## Li2ThGeSe4 (P2/m)
HSE results
calculated band-gap energy: 1.56 eV

## AuGdF6 (R-3)
SevenNet-l3i5 (machine-learned potential) results
remark: doubtful: it relaxed to a cell whose proportions differ from the given one's by over 8%
lowest q = 0 optical phonon frequency ν_opt (minus sign if imaginary): -168.2 cm⁻¹

## Sn2SSe (R-3m)
r²SCAN results
V/N: 25.8 Å³ per atom

## ScSeF (C2/m)
HSE06+D3 results
calculated band-gap energy: 2.66 eV

## MgSrBa (F-43m)
AM05 results
electronic density of states near the Fermi level (within about 0.2 eV): 1.638 states/eV per atom
avg. Fermi velocity v_F: 2.606 10⁵ m/s

## PtPd3Ge2Si2 (Amm2)
LAK results
calculated band-gap energy: 0.00 eV

## FeMgO4 (Pnc2)
PBEsol+DMFT results
calculated band-gap energy: 0.00 eV

## La6IrO12 (R-3)
SevenNet-0 (machine-learned potential) results
V/N: 16.3 Å³ per atom

## Sn3InBa2 (Cm)
PET-OMat-S (machine-learned potential) results
lowest q = 0 optical phonon frequency ν_opt (minus sign if imaginary): 44.18 cm⁻¹

## Ge2TiF8 (C2/m)
vdW-DF3-opt1 results
calculated direct gap E_g,dir: 2.783 eV

## LiMgCa (I4mm)
GGA-PBEsol results
electronic density of states near the Fermi level (within about 0.2 eV): 0.673 states/eV per atom
avg. Fermi velocity v_F: 4.648 10⁵ m/s
shear modulus (VRH average): 13.15 GPa
Young's modulus (Voigt–Reuss–Hill average): 32.95 GPa
elastic tensor component C11: 31.87 GPa
elastic tensor component C12: 17.08 GPa

## Au2CaGe2 (I4/mmm), keeping the CaPd2Ge2 lattice
r²SCAN results
electronic density of states near the Fermi level (within about 0.2 eV): 0.256 states/eV per atom
free-carrier plasma energy averaged over all directions: 5.864 eV
in-plane Drude plasma frequency: 5.456 eV
Drude plasma energy ħω_p along the c axis: 6.603 eV
direction-averaged ρλ: 14.53 10⁻¹⁶ Ω m²
bulk resistivity × MFP, basal plane: 16.74 10⁻¹⁶ Ω m²

## Zn2Ca3Sr (P4mm)
r²SCAN results
remark: without LO-TO splitting
highest phonon wavenumber at q = 0 (without LO–TO splitting): 170 cm⁻¹

## BiSnO2Cl (I4mm)
HSE results
calculated band-gap energy: 2.42 eV

## CuCNTe (P63mc)
GGA-PBEsol results
elastic tensor component C13: 24.80 GPa
elastic tensor component C33: 157.1 GPa
elastic tensor component C44: 7.57 GPa
Poisson's ratio (Hill): 0.350
longitudinal wave velocity of the polycrystalline aggregate: 3.950 km/s
polycrystalline shear wave velocity: 1.899 km/s

## CsAlMo2O8 (P-3m1)
r²SCAN results
lowest q = 0 optical phonon frequency ν_opt (minus sign if imaginary): -41.29 cm⁻¹

## Zn3MgLi4As4 (P-43m)
r²SCAN results
CBM effective mass: 0.11 m_e

## NiIrW2 (Pmm2), under uniaxial strain of +3% in the [100] direction
HSE results
electronic density of states near the Fermi level (within about 0.2 eV): 0.478 states/eV per atom
avg. Fermi velocity v_F: 5.316 10⁵ m/s
uniaxial stress σ (positive in tension): 12.70 GPa

## InScS2 (R3m)
GGA-PBEsol results
shear modulus (VRH average): 29.67 GPa
Young's modulus (Voigt–Reuss–Hill average): 75.02 GPa
elastic tensor component C11: 92.91 GPa
elastic tensor component C12: 29.04 GPa
elastic tensor component C13: 29.25 GPa
elastic tensor component C33: 118.8 GPa

## CaK2H3F (Immm), (001)-plane biaxial strain: -0.5%
r²SCAN results
strain energy: 0.219 meV atom⁻¹
mean in-plane stress σ_∥ (positive = tensile): -0.367 GPa

## Co3YB2 (P6/mmm), under 5 GPa pressure
HSE results
calculated band-gap energy: 0.00 eV
experiment: Co3YB2 (P6/mmm) at ambient pressure: band gap = 0 eV (a metal, no gap)

## AlGa2Co3 (P4/mmm)
optB88-vdW results
lowest q = 0 optical phonon frequency ν_opt (minus sign if imaginary): 115.8 cm⁻¹

## MnCeGe (P4/nmm)
HSEsol results
calculated band-gap energy: 0.00 eV

## VAu3 (P4/mmm)
r²SCAN results
remark: not the ground state; doubtful
formation energy per atom: -0.01 eV per atom

## AlGaB2As4 (Amm2)
r²SCAN results
formation energy per atom: -0.11 eV per atom

## TlMgO6I (P312), under 4 GPa pressure
DFT-LDA results
calculated direct gap E_g,dir: 1.006 eV

## SrLiSb (P63/mmc)
mBJ results
CBM effective mass: 0.41 m_e

## ScRbO2 (P63/mmc)
evGW0@PBEsol results
calculated band-gap energy: 5.81 eV

## Ge5C (P-6m2), on the lattice of Si5C
GGA-PBEsol results
remark: without LO-TO splitting
highest phonon wavenumber at q = 0 (without LO–TO splitting): 692 cm⁻¹

## Y2Pt2Cu (Immm)
HSE results
calculated band-gap energy: 0.00 eV

## K2NiF4-type dibarium stannate, [001], [100] shear strain component = +1.5%
r²SCAN results
lowest q = 0 optical phonon frequency ν_opt (minus sign if imaginary): 90.64 cm⁻¹

## cubic vanadium(IV) carbide, [110], [001] shear strain component = +2.25%
GW (G0W0 from PBE) results
electronic density of states near the Fermi level (within about 0.2 eV): 0.474 states/eV per atom
avg. Fermi velocity v_F: 5.563 10⁵ m/s